Formula & Space group & Case & Method & Remark & Magnetic moment [μB/atom] & observed \\
\hline
MnIr$_{2}$Al$_{3}$ & P4/mmm & - & optB86b-vdW & - & 0.26 & - \\
L12 CrPd$_{3}$ & - & +1.6% biaxial strain in the (001) plane & DFT (PBEsol) & - & 0.00 & - \\
CrSe$_{2}$ & - & sheet & HSE06 hybrid DFT & not the ground state & 0.78 & - \\
VSn$_{3}$S$_{5}$Se$_{3}$ & Cm & - & DFT (PBEsol) & - & 0.08 & - \\
hcp Co & P63/mmc & -0.8% uniaxial strain along [1-100] & DFT (PBEsol) & - & 1.55 & unstrained Co (P63/mmc): saturation moment per atom = 1.7 μB (bulk) \\
MnCo$_{2}$Bi$_{3}$S$_{6}$ & C2/m & - & DFT (PBEsol) & - & 0.18 & - \\
TiCoGe & P-62m & at 5 GPa & MS1 & - & 0.32 & - \\
Zr$_{3}$Cr$_{2}$C$_{2}$N$_{3}$ & I4mm & - & r2SCAN+SOC & - & 0.57 & - \\